| crystal | space group | functional | mean width of the phonons, as a share of their frequency, in r2SCAN+U at 300 K [%] |
|---|---|---|---|
| Sr3WO6 | C2/c | Boltzmann equation in r2SCAN+U | 8.3 |